We ran TASK on substitutional nitrogen (N_O) near the interface in an amorphous HfO2-on-InGa3Zn2O8 stack, both layers amorphous (a-InGa3Zn2O8 side, 1.5 Å from interface 1, local coordination 2 Ga + 1 Hf) (remark: one site in one model; a metastable level in HSE06; the glass itself may hold the carrier; includes a wider rearrangement of the stack; not converged with the cell's size; its depth differs with its charge; the same calculation in HSE06 missed its lab check) and found that its (+4/+1) charge transition level above the VBM of amorphous InGa3Zn2O8 is 1.76 eV. We ran HISS on substitutional zinc (Zn_Al) near the interface in an amorphous Al2O3-on-InGa3Zn2O8 stack, both layers amorphous (0.2 Å from interface 1 in a-InGa3Zn2O8, coordinated by 5 O) (remark: one site in one model; involves a charge at which the stack's own anions bond to each other; the same calculation in HSE06 missed its lab check) and found that its (+1/-1) charge transition level above the VBM of amorphous InGa3Zn2O8 is 1.56 eV.